{"compound": "m-hafnium dioxide", "system": "Ru_i center, N↑ − N↓ equivalent to 1 μB at q = +3 and 2 μB at q = +2", "method": "HSE06", "remark": "a lower electronic state was found; the spin is unsure; such values missed their lab check", "emission FWHM at 0 K for electron capture in charge state +3 [eV]": 0.66}
{"compound": "clean (110) facet of W", "system": "reaction Hf(OiPr)4 → Hf(OiPr)3* + OiPr* (Hf(OiPr)4 = tetraisopropoxohafnium) at a full inhibitor layer of aniline (bound by aniline → C6H6N* + ½ H2; 2.0 per nm²), less one molecule per cell,, cell footprint 1.48 nm²", "method": "rev-vdW-DF2//r2SCAN+rVV10", "remark": "not checked against measurements", "ΔE_rxn (separated reactants → adsorbed products) [eV]": -2.27}
{"compound": "gas-phase dissociative ionization e⁻ + GeF4(PMe3) → GeF4⁺ + PMe3 + 2 e⁻", "method": "ωB97M-V//ωB97X-D3(BJ)", "remark": "not checked against measurements", "E_th (thermochemical, 0 K) [eV]": 15.53}
{"compound": "the aqueous cleavage of the Ge-H bond of GeH(GeH3)2-H (a cluster model of germanium) by F⁻", "system": "4 further explicit waters, etchant at 1 mol/L, direct path with no adduct", "method": "LC-ωPBE-D3(BJ)/SMD//B3LYP-D4", "remark": "this method missed its lab check; the change with temperature is unreliable; ωB97M-V's barriers for Ge and SiGe are far above those from measured etch rates", "log10 of the per-bond transition state theory rate in s⁻¹ at 80 °C in 1 M etchant": -14.5}
{"compound": "bulk SiGe (F-43m) in which 0.926% of the germanium sites are occupied by aluminum (impurity density 2.2×10²⁰ cm⁻³)", "system": "long-range-ordered alloy, regularly spaced neutral dopants, constrained to the pristine r2SCAN cell, no SO coupling", "method": "TASK on r2SCAN geometries", "remark": "not checked against measurements", "energy of the VBM above the Fermi level for the undoped host at the same hole concentration, assuming rigid bands [eV]": 0.153, "DOS at the Fermi level in the rigid-band approximation (undoped host, same hole density) [per eV per cm³]": 2.2e+21}
{"compound": "gaseous SbH2(NMe2)⁻", "system": "doublet, anion of: (dimethylamido)dihydridoantimony", "method": "ωB97X-D3(BJ)", "remark": "the ion is at best metastable", "ZPE [eV]": 2.498}
{"compound": "monoclinic Nb12O29", "method": "RPBE//rev-vdW-DF2", "remark": "not checked against measurements; has imaginary modes; open d shells are described poorly without a U", "Δ_fH at T = 298 K, harmonic, referenced to Nb(s) + O2(g) at p(O2) = 1 bar [eV atom⁻¹]": -2.501}
{"compound": "zinc-blende indium(III) arsenide", "space_group": "F-43m", "system": "Ag_i center", "method": "r2SCAN+rVV10 with HSE06 band edges + a hydrogenic model with r2SCAN's band mass", "remark": "a lower state may be missing; spin-orbit coupling matters here, and is left out; less sure for a partly filled d or f shell; this method missed its lab check", "(+1/0) level relative to the valence band maximum [eV]": 0.42, "(+1/0) level's depth below the conduction band minimum [eV]": 0.00}
{"compound": "a-InGaO (In:Ga = 3:1)", "system": "O atom (bonded to 4 In; 2.66 Å from the defect) at an O vacancy holding one H (charge +1; as H on metal; the missing O was bonded to 3 In; nearest metals In at 2.0 Å, In at 2.1 Å, In at 2.2 Å, In at 3.7 Å and In at 3.7 Å)", "method": "r²SCAN", "remark": "such values missed their lab check; a learned potential made the glass", "¹⁷O C_Q [MHz]": -2.46, "asymmetry parameter of the nuclear quadrupole interaction": 0.88}
{"compound": "tetragonal (P42/nmc) Hf0.5Zr0.5O2 with Al on 6.25% of the cation sites and compensating vacancies on 1.56% of the O sites", "system": "clamped to the polar phase's (111) plane at 0% biaxial strain, in its own lowest orientation, one quasi-random Hf15Zr15Al2O63 cell", "method": "r2SCAN+rVV10", "remark": "the tetragonal cell is distorted, and is tetragonal only on average", "mean Bader charge on Al atoms [e]": 2.59, "mean Bader charge on Hf atoms [e]": 2.73, "mean Bader charge on Zr atoms [e]": 2.70, "mean Bader charge on O atoms [e]": -1.37}
{"compound": "N/GaN(10-10) (single adatom, bare surface)", "method": "PBEsol", "remark": "not checked against measurements; the adatom is metastable, as it's lower once it enters or rearranges the surface", "ΔE_ads from the free atom (negative = exothermic) [eV]": -3.012}
{"compound": "regular O site near the interface between amorphous In3GaZn2O8 and amorphous HfO2 on top of it", "system": "0.7 Å into the amorphous In3GaZn2O8 from interface 2, total charge +1, reaction: O-H → H on another O, sought towards the channel's middle", "method": "r²SCAN", "remark": "one path at one site in one model; not checked against measurements", "forward activation energy [eV]": 0.24}
{"compound": "N-doped Si3Ge (P-4m2, 1.5×10²¹ cm⁻³, 12.5% of Ge sites substituted)", "system": "ordered alloy, periodic array of neutral dopants, at the undoped r2SCAN lattice, site symmetry m, no spin-orbit coupling", "method": "LAK on r2SCAN geometries", "remark": "not checked against measurements; another form is close in energy, and other methods may prefer it", "projection of the CBM state onto N [%]": 6.3, "E_c(minority spin) − E_c(majority spin) [eV]": -0.388}
{"compound": "rock-salt AlN co-doped with 16.7 at.% Zn and 16.7 at.% Ti (cation basis)", "system": "fully relaxed Al32Zn8Ti8N48 supercell, one special quasi-random structure", "method": "LDA", "remark": "the same calculation in r2SCAN+rVV10 missed its lab check", "relative energy with respect to the wurtzite phase [meV per formula unit]": 156.4}
{"compound": "3C-silicon carbide", "space_group": "F-43m", "system": "palladium diffusing interstitially, path: the lowest for long-range travel, charge 0", "method": "PBEsol", "remark": "a rival form or path lies close; not checked against measurements", "minimum eigenvalue of ΔP_ij = P_ij(saddle) − ⟨P_ij(ground state)⟩, averaged over orientations, P being the elastic dipole tensor (positive for expansion) [eV]": -7.4, "middle eigenvalue of ΔP = P_saddle − ⟨P_ground state⟩, with ⟨ ⟩ the average over orientations (positive for lattice expansion) [eV]": -2.6, "highest principal value of the activation elastic dipole tensor (saddle point minus orientation-averaged ground state, positive for expansion) [eV]": 19.4}
{"compound": "Ru in place of one Al atom 5.8 Å below the Al-terminated RuAl(100) surface", "method": "RPBE on rescaled rev-vdW-DF2 geometries", "remark": "the same calculation in rev-vdW-DF2 missed its lab check on pure metals; magnetic, but relaxed without spin", "substitution energy of Ru for Al relative to bulk Ru and bulk Al [eV]": 2.20}
{"compound": "SiBr3CH3 on Si-terminated Mo3Si(110)", "method": "optB88-vdW//rev-vdW-DF2", "remark": "the same calculation in rev-vdW-DF2 missed its lab check; an adsorbed state has a lower form, perhaps behind a barrier", "ΔE_ads (negative for stable adsorption) [eV]": -0.72, "formation energy relative to CH4(g), SiH4(g), HBr(g) and H2(g) [eV]": -3.04}
{"compound": "clean (111) surface of bixbyite Y2O3", "system": "reaction Y* + 3 HCl(g) + TMEDA(g) → Y vacancy holding 3 H + YCl3(TMEDA)(g) (TMEDA = tetramethylethylenediamine) at a top Y atom (originally bonded to 5 O), simulation cell with a 1.94 nm² cross-section parallel to the surface", "method": "RPBE//r2SCAN+rVV10", "remark": "not checked against measurements", "ΔE_rxn per atom removed (overall reaction) [eV]": -2.23}
{"compound": "amorphous InGaZnO4 with a low mass density of 5.24 g cm⁻³", "system": "O atom (bonded to 2 In, 1 Ga and 1 Zn; 2.78 Å from the defect) at an O vacancy (charge +2; the missing O was bonded to 2 In and 2 Zn; nearest metals Zn at 2.3 Å, Zn at 3.1 Å, In at 3.1 Å and In at 3.2 Å)", "method": "HSE06 on r2SCAN geometries", "remark": "such values missed their lab check; a learned potential made the glass", "¹⁷O C_Q [MHz]": 1.72}
{"compound": "amorphous multicomponent oxide with In, Ga and Zn cations in a mole ratio of 10:1:1", "system": "In atom (bonded to 5 O; 2.63 Å from the defect) at an O vacancy holding one H (charge -1; as H on metal; the missing O was bonded to 4 In; nearest metals In at 2.2 Å, In at 2.4 Å, In at 2.5 Å, In at 2.6 Å and In at 2.6 Å)", "method": "HSE06 on r2SCAN geometries", "remark": "such values missed their lab check, which had only other elements; a learned potential made the glass; it may ionize in a larger cell; metals trap two of the electrons, and in HSE06 such forms are almost never as stable as charge +1", "C_Q (e²qQ/h) of ¹¹⁵In [MHz]": -391}
{"compound": "TiSi(210) surface reaction SiBr2Cl2* → SiBrCl2* + Br* (Si-terminated slab, cell edges b < c < a)", "method": "RPBE//rev-vdW-DF2", "remark": "the saddle is mainly another motion than the bond's breaking", "transition-state energy relative to the gas-phase reactant [eV]": 0.47}
{"compound": "aqueous conversion of [Cu(C7H6N2)(OH)(H2O)4]⁺ (octahedral, doublet, ligand bound by 1 ring N, protonated at ring N) to [Cu(C7H6N2)(OH)(H2O)2]⁺ (square planar, doublet, ligand bound by 1 ring N, protonated at ring N)", "system": "balanced by liquid water; ligand, in any protonation state: benzimidazole", "method": "ωB97M-V/SMD//B3LYP-D4 with no outer waters", "remark": "not checked against measurements", "ΔG⦵ at 25 °C [kJ mol⁻¹]": -0.1}
{"compound": "SiN:H (Si-rich, amorphous, H content 13 at.%, model Si52N56H16)", "system": "reaction Si-N + NH3 → Si-NH2 + H-N of one molecule with one Si-N bond, at one 1.75 Å bond picked for a low transition state, with the attacked Si bonded to 3 N and 1 Si, and the leaving N to 1 H and 2 Si at angles of 109° and 123° to the bond", "method": "PBE0-D3(BJ) on r2SCAN+rVV10 geometries", "remark": "not checked against measurements; the glass is a bond-switching model", "energy of the pre-reaction complex relative to the gas-phase molecule and the bare glass [eV]": -0.99}
{"compound": "the aqueous cleavage of the Ge-Si bond of Ge(OSiH3)(SiH3)2-SiH3 (a cluster model of SiGe under its native oxide) by OH⁻", "system": "3 further explicit waters, etchant at 1 mol/L, associative path", "method": "PBE0-D3(BJ)/SMD//B3LYP-D4", "remark": "this method missed its lab check; rough, as its top isn't a saddle; ωB97M-V's barriers for Ge and SiGe are far above those from measured etch rates", "ΔG‡ at 25 °C (maximum rise in G from the reactants or any prior minimum) [kJ mol⁻¹]": 107.5, "log10 of the per-bond transition state theory rate in s⁻¹ at 25 °C in 1 M etchant": -6.0}
{"compound": "tantalum disilicide (10-10)", "space_group": "P6_422", "system": "outer planes as cut: Ta2/Si/Si2/Ta at depths of 0.0/0.8/1.4/2.1 Å", "method": "RPBE//rev-vdW-DF2", "remark": "not checked against measurements", "γ_surf (at mid-range chemical potentials) [J m-2]": 3.0}
{"compound": "Si–C cleavage reaction Si(OH)3–CH3 + 2 HF in water (cluster model of low-k OSG)", "system": "associative reaction path, 1 M etchant as a preformed complex, 3 added explicit waters", "method": "ωB97M-V/C-PCM//B3LYP-D4", "remark": "this method missed its lab check", "ΔG‡ at 25 °C (maximum rise in G from the reactants or any prior minimum) [kJ mol⁻¹]": 173.6, "log₁₀(k_TST/s⁻¹) per bond (25 °C, [preassociated etchant] = 1 M)": -17.6}
{"compound": "gas-phase reaction Rh(EtCp)(CO)2 + H2 → RhH(CO)2 + EtCpH", "method": "PBE0-D3(BJ)", "remark": "not checked against measurements; the saddle lies below the separated products; oxidative addition wasn't searched", "Δ‡H (one step, 298 K, from separated reactants) [kJ mol⁻¹]": 136.1, "activation entropy at 298 K and 1 bar for a single step, relative to separated reactants [J/(mol K)]": -112}
{"compound": "conversion of H2O and Si(OH)(GeH3)2(SiH3) to Si(OH)2(GeH3)2 and SiH4 in an aqueous medium", "system": "un-ionized molecules at 1 M in pure water, without explicit solvation", "method": "PBE0-D3(BJ)/SMD//B3LYP-D4", "remark": "checked against only a few measurements", "Gibbs free energy change for the reaction at 25 °C [kJ mol⁻¹]": -79.2}
{"compound": "associated pair of Mg-on-Al and Hf-on-Al defects in wurtzite AlN, located at the 180° domain wall with wall plane (11-20)", "system": "armchair wall between inversion domains, defect charge 0, coordinates (0.333, 0.667, 0) and (-0.667, -0.333, 0) referred to the nonpolar parent cell, one complex in 107 Å² of wall, propagation under a planar-wall constraint", "method": "LDA on r2SCAN+rVV10 geometries", "remark": "not checked against measurements", "overall energy barrier for the domain wall to pass the defect, easier direction [eV]": 2.011, "overall energy barrier for the domain wall to pass the defect, harder direction [eV]": 2.015, "barrier to domain-wall motion in the defect-free reference, same wall area [eV]": 1.946}
{"compound": "the aqueous cleavage of the B-N bond of B(OH)2-NHSiH3 (a cluster model of SiBN) by OH⁻", "system": "3 further explicit waters, etchant at 1 mol/L, associative path", "method": "r2SCAN-D4/SMD//B3LYP-D4", "remark": "this method missed its lab check", "ΔG‡ at 25 °C (maximum rise in G from the reactants or any prior minimum) [kJ mol⁻¹]": 55.4, "log10 of the per-bond transition state theory rate in s⁻¹ at 25 °C in 1 M etchant": 3.1}
{"compound": "bcc tantalum (110)/(114) grain boundary (Σ3, asymmetric tilt about [1-10])", "method": "r2SCAN + Landauer transport", "remark": "this method missed its lab check; may depend on the cell's size", "RA product [fΩ m²]": 1.23, "mean electron reflectance with the (110) grain as the incident side [%]": 67.6, "mean electron reflectance with the (114) grain as the incident side [%]": 68.5, "specific Landauer conductance (per unit area) [×10¹⁵ S/m²]": 0.5535}
{"compound": "La4C5Cl2", "space_group": "C2/m", "system": "r2SCAN-optimized geometry with lattice parameters b < c < a", "method": "r2SCAN + Boltzmann transport with a constant mean free path", "remark": "this method missed its lab check; the bands' parts of the mean Hall coefficient nearly cancel, so unequal scattering could change even its sign", "directionally averaged low-field Hall coefficient R_0 at T = 295 K [×10⁻¹⁰ m³/C]": -4.20}